Simulation summary

Formula & Symmetry & Case & Theory & Remark & Result & measured \\
\hline
Ta3Sb & Pm-3n & - & DFT (r2SCAN) & - & density 15.08 g/cm³; mean distance to the nearest neighbour 2.713 Å; lattice constant a 5.270 Å; mean distance from the Ta site to its 14 nearest neighbours 3.062 Å & a = 5.259 Å (A15) \\
SrMg2P2O8 & P-3 & - & DFT (PBEsol) & - & mean electron mass 0.49 m_e & - \\
tetragonal TiTaWAl & P4mm, no. 99 & - & DFT (r2SCAN) & - & density of states within about 0.4 eV of the Fermi level 0.527 states/eV per atom; highest zone-centre vibration of the computed cell 334.4 cm⁻¹ & - \\
monoclinic Pb₆SSe₅ & C2/m, no. 12 & - & DFT (LDA) & - & energy of formation -0.56 eV/atom & - \\
trigonal TiPt₂S₅Se & P3m1, no. 156 & - & PBEsol+DMFT & - & largest lasting moment of a d shell in the paramagnet 0.000 μB; largest instantaneous moment of a d shell 1.454 μB & - \\
Nb3Mo3CuAl & Pmm2 & - & DFT (PBEsol) & - & density 8.760 g/cm³; mean distance to the nearest neighbour 2.551 Å; lattice constant a 4.971 Å; lattice constant b 5.007 Å; lattice constant c 5.005 Å; mean distance from the Cu site to its 12 nearest neighbours 2.795 Å & - \\
Ta2CuPdAl2 & C2/m & - & EAM (force field) & doubtful: it relaxed to a cell whose proportions differ from the given one's by over 8%; without LO-TO splitting & top optical phonon 434 cm-1 & - \\
ZrVC & C2/m & - & vdW-DF3-opt1 & - & volume 13.7 Å³/atom & - \\
trigonal ordered AlAs₀.₅Sb₀.₅ & P3m1, no. 156 & under biaxial strain of -1% in the (0001) plane & LDA+SOC & - & theoretical band gap 0.15 eV & - \\
trigonal ordered Sc₀.₁₂₅Al₀.₈₇₅N & P3m1, no. 156 & - & DFT (r2SCAN) & - & density 3.302 g/cm³; mean distance to the nearest neighbour 1.905 Å; lattice constant a 3.148 Å; lattice constant c 20.26 Å; mean distance from the Sc site to its 4 nearest neighbours 2.033 Å & - \\
Sr6SiGeO2 & Imm2 & - & DFT (PBEsol) & - & volume 24.9 Å³/atom & - \\
tetragonal HfZrZnGa & I-4m2, no. 119 & - & DFT (LDA) & - & volume 17.2 Å³/atom & - \\